Neutral W on the Cu site (W_Cu) (site 1 of 2) in intermetallic WPd5Cu4 in #123 (40-atom cell) was studied in r2SCAN meta-GGA, where its mean outward shift of the defect site's first shell of neighbours equals 0.011 Å and its largest shift of a host atom equals 0.105 Å. Cd2GeSiP4 in #82 was studied in r²SCANh, where its computed widest gap near the Fermi level equals 2.121 eV and its computed gap between filled and empty levels equals 2.121 eV. Within GAM, a neutral vacant P site (Va_P) in ruthenium phosphide Ru3P2 in #164 (30-atom cell) is found to have a density of states within about 0.4 eV of the Fermi level of 0.682 states/eV per atom. Within r2SCAN meta-GGA, Ti4Cu2AlPt3 in Amm2 (remark: doubtful: it includes the strain energy of another functional's geometry) is found to have a formation energy of -0.64 eV/atom. Within HSE03, the (100) surface of SrPd2Al in Pmmn (8.6 Å film) is found to have a computed band gap of 0.00 eV. A neutral vacant Se site (Va_Se) (site 5 of 5) in tantalum tin selenide TaSn4Se10 in #164 (45-atom cell, from the pure elements) was studied in r²SCAN+D3(BJ) (remark: doubtful: the cells may differ in a second way, such as a distortion that only some of them made, so their differences needn't come from the stated change), where its formation energy equals 1.48 eV. TiMo8 in C2/m was studied in MACE-MPA-0 (machine-learned potential), where its bulk modulus equals 292 GPa. A 2D slab of niobium molybdenum selenide NbMoSe4 in #12 (2 layers) was studied in r²SCAN+D3(BJ), where its mean distance to the nearest neighbour equals 2.545 Å, its height between the outermost atoms equals 9.786 Å and its mean spacing of the layers equals 6.415 Å. A (110) slab of calcium niobium nitride Ca2NbN3 in #15 (10.8 Å film) was studied in GGA-PBEsol, where its ionization potential equals 2.47 eV. Within r2SCAN meta-GGA, a Sn-for-Mg substitution (Sn_Mg) (site 2 of 3) in magnesium antimonide Mg5Sb in #65 (1 in 30) is found to have a substitution energy of -0.12 eV. intermetallic PtAu3 in #187 was studied in GGA-PBEsol, where its density of states within about 0.2 eV of the Fermi level equals 0.356 states/eV per atom and its mean Fermi velocity equals 9.343 10⁵ m/s. Within r2SCAN meta-GGA, the (10-10) surface of Cu3Sn in P63/mmc (14.3 Å film) is found to have a work function of 4.48 eV. ZrTi3Ge2 in I4mm was studied in HSE06 hybrid DFT (remark: doubtful: it includes the strain energy of another functional's geometry), where its formation energy equals -0.69 eV/atom. intermetallic RuNiCu2 in #160 was studied in GGA-PBEsol, where its computed band gap equals 0.00 eV. Within PET-OMat-S (machine-learned potential), a neutral vacant W site (Va_W) in A15 W3Si in #223 (32-atom cell, Si-rich) is found to have a formation energy of 1.88 eV. Within GGA-PBEsol, the In4GaPSb4(010) surface in #8 (6.7 Å film) is found to have an ionization potential of 4.70 eV.